Calculated properties

With r2SCAN+rVV10, we obtain for α-MoO3(010) (initially bare) after replacement of 10.8 O/nm² with 2 F per O (in-plane supercell area: 1.29 nm2) (remark: a rebuilt layer, which a real surface needn't reach; from a provisional projection; the slab may be too thin) a mean ICOHP of the intact Mo–O back bonds before modification, for surface Mo bonded to 2 F of the added atoms of -5.96 eV and a bond-averaged ICOHP for intact back bonds from surface Mo with 2 added F to neighboring O, after modification of -6.12 eV.
Calculations on SiMe4 adsorbed on AlN(0001), with NH2 on three in four of the top Al atoms and NH3 on the rest (molecular adsorption, coverage 1.00 nm⁻²) with r2SCAN+rVV10 (remark: the slab has an unscreened polarization field) yield a slab deformation energy of 0.00 eV, an energy cost of distorting the adsorbate from its free geometry to its adsorbed geometry of 0.01 eV, an interaction energy of the deformed adsorbate and surface of -0.36 eV and an E_c^nl contribution to E_ads of -0.26 eV.
Calculations on pivalic acid adsorbed on non-crystalline Al2O3 with 7.2 surface OH groups per square nanometer (1.11 nm² periodic slab model) with r2SCAN+rVV10 (remark: includes a surface proton's move; one patch of a glass that a learned potential made; the slab has a lower form) yield a d(O_ads–Al_surf), shortest of 1.88 Å, a d(H_ads–O_surf), shortest of 1.40 Å, a maximum adsorption-induced O–H bond stretching in the molecule of 12 % and a net Bader charge of the adsorbed molecule of -0.08 e.
With DFT (r2SCAN), we obtain for Ga0.75Sc0.25N (wurtzite), Al content 25% of cation sites (cell relaxed to zero stress, single Ga24Sc12Al12N48 SQS, all units switched together via the layered hexagonal phase) (remark: the same calculation in r2SCAN+rVV10 missed its lab check; real films switch at far lower fields) an ideal coercive field from the steepest point of the switching energy profile, forward of 25.2 MV/cm and an E_c,int from the path's maximum slope, backward direction of 24.7 MV/cm.
Calculations on a free-standing (100) slab of monoclinic (P21/c) ZrO2 with 6 cation layers (adsorbate density 3 H2O/28 Å² on each face) with one-shot HSE06 on r2SCAN+rVV10 orbitals and geometries (remark: the same calculation in r2SCAN+rVV10 missed its lab check) yield a surface formation energy (mean of both faces, relative to the crystal and free H2O at 0 K) of -0.24 J/m^2 and a mean H2O uptake energy per molecule, relative to the adsorbate-free film (negative if downhill) of -1.076 eV.
With DD-PBE0 on HSE06 geometries, we obtain for C in an interstitial position adjacent to H in an interstitial position (C_i–H_i) in diamond cubic Si (No. 227) (charge 0, spin 1/2, about C1 symmetry, nucleus: Si with 1 C at 1.91 Å and 3 Si at 2.32 to 2.44 Å, 2.77 Å from the atom with the most spin) a N↑ − N↓ in the atom's Voronoi cell of 0.022 electrons.
With LAK ΔSCF on r2SCAN geometries, we obtain for a Ga atom (neighbours O at 1.78, 1.81, 1.86 and 1.91 Å; nearest metal Zn at 2.83 Å; 2.56 Å from the defect) at an O vacancy (charge +2; the missing O was bonded to 2 In and 2 Ga; nearest metals Ga at 2.3 Å, In at 2.3 Å, Ga at 2.6 Å, In at 2.6 Å and In at 3.4 Å) in a-In–Ga–Zn–O with cation ratio In:Ga:Zn = 4:2:3 (remark: not checked against measurements; a learned potential made the glass; without the cell's charged background, about 0.2 eV higher per unit of positive charge) a Ga 2p chemical shift in binding energy, referenced to the average of all Ga sites in the defect-free film of 0.39 eV.
Calculations on an O atom (neighbours Ga at 1.86 Å (which has 4 O), Ga at 1.89 Å (3 O), Zn at 1.96 Å (4 O); 2.89 Å from the defect) at an O vacancy (charge +1; the missing O was bonded to 1 Ga and 2 Zn; nearest metals Ga at 1.8 Å, Zn at 2.1 Å, Zn at 2.1 Å, Zn at 3.2 Å and Zn at 3.5 Å) in amorphous InGaZnO4 (cooled at 3 K/ps) with LAK on r2SCAN geometries (remark: a learned potential made the glass; this form is never the stable one in HSE06) yield a N_s↑ − N_s↓ in the atom's PAW sphere of 0.008 electrons and a p spin population ρ_p inside the atom's PAW sphere of 0.052 electrons.
Calculations on a Si atom (bonded to 4 C) of intact adsorbed SiMe4 on clean RuAl(110) (θ = 1.00 nm⁻²) with PBEsol ΔSCF on r2SCAN+rVV10 geometries (remark: not checked against measurements; the hole is probably overscreened in this small cell) yield a core-level Si 2p3/2 binding-energy shift (relative to Si bonded to 4 C in gaseous SiMe4, after adding the adsorbate-free surface's work function) of -0.65 eV.
With PBE0-D3(BJ)//ωB97X-D3(BJ), we obtain for gaseous Co(SiH3)(CO) (name: carbonyl(silyl)cobalt) (remark: not checked against measurements) an IP_vert of 8.65 eV, an adiabatic ionization energy of 7.60 eV, a vertical electron affinity (VEA) of 1.07 eV and an EA_ad of 1.45 eV.
Calculations on the decomposition of adsorbed SiH3OC(CH3)(CHC(CH3)(O)) to adsorbed acetylacetonate and adsorbed SiH3 on the silicon-terminated (011) surface of PtSi (indexed with b < a < c) (acac: acetylacetonate) with harmonic transition-state theory on rev-vdW-DF2 (remark: this method missed its lab check on barriers; the saddle is mainly another motion than the bond's breaking) yield a log10 of the backward rate constant in site⁻¹ s⁻¹ at 300 °C and unit coverages of -0.2 and a reactive sticking coefficient at 300 °C (log10) of 0.0.
Calculations on a free-standing (100) slab of monoclinic (P21/c) Hf0.5Zr0.5O2 with 6 cation layers (layer-by-layer Hf/Zr alternation, 1 O-to-NH substitution(s) per surface in a 27 Å² cell) with HSE06 on r2SCAN+rVV10 geometries (remark: not checked against measurements; sensitive to the arrangement of H; the k-mesh can miss a band edge) yield an average ionization potential of the two surfaces of 6.81 eV, a mean electron affinity of the two faces of 1.67 eV and a theoretical band gap (counting any surface states) of 5.15 eV.
With hybrid DFT (HSE06), we obtain for S on O's site in free-standing monolayer SnO (remark: not checked against measurements) a formation energy when neutral (from α-S and O2 gas) of 2.27 eV.
Calculations on Al(N(CH3)2)(C2H5) adsorbed on Al-terminated Al3Ta(110) with r2SCAN+rVV10//rev-vdW-DF2 (remark: the same calculation in rev-vdW-DF2 missed its lab check) yield a formation energy (reference phases: Al(s), CH4(g), NH3(g), H2(g)) of 1.72 eV.
Calculations on a Zr atom (bonded to 6 O at 2.00 to 2.73 Å; 1.8 Å from the defect's centre; 1.3 Å into the orthorhombic Hf0.5Zr0.5O2 from the interface) at an O vacancy (charge 0; 0.4 Å into the orthorhombic Hf0.5Zr0.5O2 from the interface) in a stack of o-phase Hf0.5Zr0.5O2(100) on an amorphous SiO2 layer with PBEsol ΔSCF on HSE06 geometries (remark: atoms' shifts narrowly missed their lab check; one small model of the interface; the alloy is an ordered stand-in) yield a ΔE_B(Zr 3d) relative to the same atom in the defect-free system of -0.91 eV, an initial-state contribution to the Zr 3d core-level shift relative to the same atom without the defect of -0.24 eV and a contribution of final-state screening to the zirconium 3d XPS shift compared with the same atom without the defect of -0.67 eV.
Calculations on Ru (No. 194) (under negative hydrostatic pressure) with RPBE (remark: past the first instability in r2SCAN) yield a hydrostatic tensile stress at a mean linear strain of 10% of 40.9 GPa, a hydrostatic tensile stress at a mean linear strain of 12% of 42.2 GPa, a hydrostatic tensile stress at a mean linear strain of 14% of 42.4 GPa, a hydrostatic tensile stress at a mean linear strain of 16% of 41.8 GPa and a hydrostatic tensile stress at a mean linear strain of 18% of 40.5 GPa.
With r2SCAN+rVV10, we obtain for rutile TiO2 with 2 Ti replaced by Al and 1 oxygen vacancy in a supercell of 8 formula units (energetically preferred among sampled configurations, (110) thin film coherent with SnO2, P1 structure, axes a ≤ b of the rutile parent cell) (remark: not checked against measurements) an a-axis length of 4.486 Å, a lattice parameter b of 4.583 Å, a lattice parameter c of 3.201 Å, a V/f.u. of 32.84 Å^3 and a largest deviation of α, β or γ from 90° of 3.6 degrees.
With r2SCAN + Boltzmann transport with a constant mean free path, we obtain for K (No. 63) (r2SCAN-relaxed structure, a < b < c) (remark: this method missed its lab check; in the main functional it relaxed into a higher symmetry) a 295 K ordinary Hall coeff. (low field, B along a, − for electrons, + for holes) of -4.89 ×10⁻¹⁰ m³/C, an ordinary Hall effect (OHE) coefficient in a weak b-axis magnetic field at 295 K (negative for electrons) of -4.86 ×10⁻¹⁰ m³/C, an ordinary Hall resistivity per unit field ρ_H/B at 295 K for weak B along c (negative for electron-like conduction) of -4.78 ×10⁻¹⁰ m³/C and a 295 K ordinary Hall coeff. (low field, avg. over directions, − for electrons, + for holes) of -4.84 ×10⁻¹⁰ m³/C.
Calculations on a single Ru atom adsorbed on Pd(111) with transition-state theory on r2SCAN+rVV10 with PBEsol's prefactor (remark: this method missed its lab check on barriers; the slab's magnetism may be an artefact; only a scale, as the barrier is under 3 kT) yield a per-path rate constant for hopping in the lowest-barrier direction at 250 °C of 2e+11 s⁻¹ and a per-path rate constant for hopping in the lowest-barrier direction at 400 °C of 3.5e+11 s⁻¹.
With r2SCAN ΔSCF on r2SCAN+rVV10 geometries, we obtain for a C atom (bonded to 2 H, C and Al; C-C 1.54 Å, C-Al 1.98 Å) of intact adsorbed Al(iBu)3 on silanol-terminated SiO2 (α-cristobalite, (101) face) with 4.9 single ≡Si–OH sites per nm² (θ = 0.61 nm⁻²) (remark: not checked against measurements) a core-level C 1s binding-energy shift (relative to C bonded to 2 H, C and Al in gaseous Al(iBu)3) of -0.93 eV, an initial-state part of the C 1s shift (relative to C bonded to 2 H, C and Al in gaseous Al(iBu)3) of -0.40 eV and a final-state (screening) part of the C 1s shift (relative to C bonded to 2 H, C and Al in gaseous Al(iBu)3) of -0.53 eV.
With ωB97M-V/C-PCM//B3LYP-D4, we obtain for neutral hydrolysis of the Si–C bond of the SiC or SiCO model cluster Si(CH2SiH3)2F-CH2SiH3 in water (pure water, 3 explicit water molecules added, associative alternative to the lowest pathway identified) (remark: this method missed its lab check) a Gibbs free energy barrier at 25 °C (largest rise from the reactants or any preceding minimum) of 196.9 kJ/mol.
Calculations on V_O with added Cl near the a-Al2O3/a-InGa3Zn2O8 interface (depth in a-Al2O3 = 0.7 Å, relative to interface 1) with hybrid DFT (HSE06) (remark: one site in one model; a lower structure may be missing; not checked against measurements) yield a passivation energy with respect to molecular Cl2 for E_F at midgap of amorphous InGa3Zn2O8 (exothermic < 0) of 0.26 eV and a passivation reaction energy at the midgap Fermi level of amorphous InGa3Zn2O8, HCl consumed and 1/2 H2 formed (negative if exothermic) of 1.24 eV.
With optB88-vdW//r2SCAN+rVV10, we obtain for bis(ethylcyclopentadienyl)ruthenium adsorbed on a full inhibitor layer of butanal (bound by butanal → C4H7O* + ½ H2; 5.6 per nm²), less one molecule per cell, on clean TiN(100) (1.78 nm² periodic slab model) (remark: not checked against measurements) an energy change on adsorption of the intact molecule (negative if bound) of -0.84 eV.
With r2SCAN+rVV10, we obtain for the reaction Cl* + H* → HCl(g) (recombinative desorption) at neighbouring atoms of two dimers in one row (Si-Cl and Si-H) on otherwise clean Si0.25Ge0.75(001)-2×1, strained to the lattice of Si (−3.0%) (2.36 nm² cell) (remark: a state with two lone dangling bonds may have a lower, spin-polarized form; one random arrangement of the alloy) a zero-point correction to ΔE_rxn, to the separated products of -0.08 eV.